Crystal & Method & Remark & Work of separation [J/m²] & Work of adhesion (at most twice the metal's surface energy) [J/m²] & Contact angle [degrees] \\
\hline
Cd (0001) in contact with YF$_3$ (111) & r2SCAN+rVV10 & this method failed a lab check: a work of adhesion's change between two substrates & 0.370 & 0.373 & 101 \\